We ran optB88-vdW on cubic hafnia (remark: doubtful: it includes the strain energy of another functional's geometry) and found that its energy relative to the P21/c structure is 78.81 meV/atom.